DFT results

Ir2Mg5Y (#71) by r²SCAN -> wavelength (dip in reflectance) 410 nm, reflectance (dip in reflectance) 52 %
Mg2PdSc (#216) by r²SCAN -> wavelength (dip in reflectance) 500 nm, reflectance (dip in reflectance) 41 %
Ir3Sc2Zr2 (#166) by r²SCAN -> wavelength (dip in reflectance) 440 nm, reflectance (dip in reflectance) 39 %
GeRh4Zn3 (#139) by r²SCAN -> wavelength (dip in reflectance) 620 nm, reflectance (dip in reflectance) 48 %
MoNiP2 (#194) by r²SCAN -> wavelength (dip in reflectance) 720 nm, reflectance (dip in reflectance) 47 %
Ag2Al7Sr3 (#166) by r²SCAN -> wavelength (dip in reflectance) 410 nm, reflectance (dip in reflectance) 53 %
FeMn (#164) by r²SCAN -> wavelength (dip in reflectance) 460 nm, reflectance (dip in reflectance) 53 %
ScIrZn2 (I4/mmm) by r²SCAN -> wavelength (dip in reflectance) 390 nm, reflectance (dip in reflectance) 55 %
TiTe3 (Cmcm) by r2SCAN+rVV10 -> wavelength (dip in reflectance) 640 nm, reflectance (dip in reflectance) 43 %
Bi3Ca4La2O2 (#139) by r2SCAN+rVV10 -> wavelength (dip in reflectance) 410 nm, reflectance (dip in reflectance) 29 %
S2Sc3 (#167) by r²SCAN -> wavelength (dip in reflectance) 420 nm, reflectance (dip in reflectance) 34 %
AuNbNi (#187) by r²SCAN -> wavelength (dip in reflectance) 710 nm, reflectance (dip in reflectance) 53 %
Ag4Al2Zn3 (#2) by r²SCAN -> wavelength (dip in reflectance) 560 nm, reflectance (dip in reflectance) 66 %
BaCu2Pd (#160) by r²SCAN -> wavelength (dip in reflectance) 560 nm, reflectance (dip in reflectance) 45 %
CaRhBi2 (Cmcm) by r2SCAN+rVV10 -> wavelength (dip in reflectance) 460 nm, reflectance (dip in reflectance) 44 %
beta′-AgMg by r²SCAN -> wavelength (dip in reflectance) 630 nm, reflectance (dip in reflectance) 63 %